LDA gives rock salt indium nitride (Fm-3m) (uniaxial strain ∥ [001]: +1.5%) a strain energy per atom of 1.762 meV atom⁻¹ and a stress along the uniaxial loading direction (positive for tension) of 3.147 GPa. PBEsol predicts that zinc blende Si0.5Ge0.5 ((001) biaxial strain, ε = +1%) has a strain energy per atom of 1.939 meV atom⁻¹ and a direction-averaged in-plane stress σ_ip (positive for tension) of 1.490 GPa. MACE-MPA-0 (machine-learned potential) gives ordered Sn0.5Si0.5O2 (C222_1) (under biaxial strain of +2% in the (001) plane, other dimensions fixed) a strain energy per atom of 1.987 meV atom⁻¹ and a direction-averaged in-plane stress σ_ip (positive for tension) of 0.876 GPa. CHGNet 0.3.0 (machine-learned potential) predicts that Zr2CoNiSi4 (Pm) (under biaxial strain of +1.5% in the (001) plane, other dimensions fixed) has a strain energy per atom of 5.620 meV atom⁻¹ and a direction-averaged in-plane stress σ_ip (positive for tension) of 3.911 GPa.